Calculated properties

Q: What does DFT-r2SCAN give for Fe1 Mo1 [No. 67]?
A: The average DOS within approximately ±0.2 eV of the Fermi level is 0.647 states/eV per atom, the spin polarization around the Fermi energy is -0.25 % and the largest local magnetic moment (spin contribution) is 2.845 μB.

Task: estimate the DFT-r2SCAN result for Sn [No. 221] (remark: doubtful).
Answer: average DOS within approximately ±0.2 eV of the Fermi level 0.549 states/eV per atom

Task: estimate the DFT-PBEsol result for C1 N1 Nb1 Ta1 [No. 6] ((001) in-plane biaxial strain of +2%).
Answer: average DOS within approximately ±0.2 eV of the Fermi level 0.556 states/eV per atom, ΔE vs. the undeformed cell 19.30 meV per atom and mean in-plane stress σ∥ (positive = tensile) 13.73 GPa

Q: What does optB88-vdW give for CdI2-type RhTe2?
A: The average DOS within approximately ±0.2 eV of the Fermi level is 0.548 states/eV per atom and the mean magnitude of the group velocity on the Fermi surface is 6.538 10⁵ m/s.

Q: What does rSCAN give for Pt1 Sn4 [No. 68] ((001) in-plane biaxial strain of -2.4%)?
A: The average DOS within approximately ±0.2 eV of the Fermi level is 0.286 states/eV per atom.

Q: What does MS2 give for C4 Hf1 Nb1 Ta4 [No. 12]?
A: The average DOS within approximately ±0.2 eV of the Fermi level is 0.308 states/eV per atom.

Task: estimate the DFT-PBEsol result for Cl1 H1 O1 Ti1 [No. 25] ((001)-plane biaxial strain: +1.6%, cell clamped out of plane).
Answer: average DOS within approximately ±0.2 eV of the Fermi level 0.401 states/eV per atom, mean magnitude of the group velocity on the Fermi surface 2.282 10⁵ m/s, spin polarization around the Fermi energy -4.76 %, largest local magnetic moment (spin contribution) 0.927 μB, ΔE vs. the undeformed cell 2.765 meV per atom and mean in-plane stress σ∥ (positive = tensile) 2.608 GPa

Q: What does DFT (LDA) give for Al2 Au1 [No. 140] (at 9 GPa)?
A: The average DOS within approximately ±0.2 eV of the Fermi level is 0.339 states/eV per atom.

Q: What does DFT-r2SCAN give for Cu1 Mg1 O2 [No. 187]?
A: The average DOS within approximately ±0.2 eV of the Fermi level is 0.430 states/eV per atom and the mean magnitude of the group velocity on the Fermi surface is 2.986 10⁵ m/s.

Q: What does optB88-vdW give for fluorite-type PtAl2?
A: The average DOS within approximately ±0.2 eV of the Fermi level is 0.397 states/eV per atom and the mean magnitude of the group velocity on the Fermi surface is 9.910 10⁵ m/s.

Q: What does WC give for Ga3 Li1 [No. 221] (fixed Ga3Ge cell) (remark: doubtful)?
A: The average DOS within approximately ±0.2 eV of the Fermi level is 0.453 states/eV per atom and the mean magnitude of the group velocity on the Fermi surface is 10.18 10⁵ m/s.

Q: What does DFT-r2SCAN give for Ga2 La1 Ni1 [No. 65] (uniaxial ε_[010] = +3.6%, ε⊥ = 0)?
A: The average DOS within approximately ±0.2 eV of the Fermi level is 0.630 states/eV per atom.

Q: What does LDA (VWN) give for NbRhCo2 [P4/mmm]?
A: The average DOS within approximately ±0.2 eV of the Fermi level is 0.873 states/eV per atom and the mean magnitude of the group velocity on the Fermi surface is 3.160 10⁵ m/s.

Task: estimate the DFT-r2SCAN result for NiAs-type CrTe [P63/mmc] (+2.25% shear strain between [11-20] and [0001]).
Answer: average DOS within approximately ±0.2 eV of the Fermi level 0.354 states/eV per atom, mean magnitude of the group velocity on the Fermi surface 4.165 10⁵ m/s, spin polarization around the Fermi energy 95.78 % and largest local magnetic moment (spin contribution) 3.841 μB
When unstrained CrTe (NiAs type, P63/mmc) is measured, the ordered moment is 2.45 μB (for Cr).

Task: estimate the DFT-PBEsol result for Cu2NiSn [Fm-3m].
Answer: average DOS within approximately ±0.2 eV of the Fermi level 0.422 states/eV per atom and mean magnitude of the group velocity on the Fermi surface 7.552 10⁵ m/s

Q: What does DFT (LDA) give for Cr1 Fe1 Se1 Te1 [No. 156] (remark: doubtful)?
A: The average DOS within approximately ±0.2 eV of the Fermi level is 0.601 states/eV per atom and the spin polarization around the Fermi energy is 54.47 %.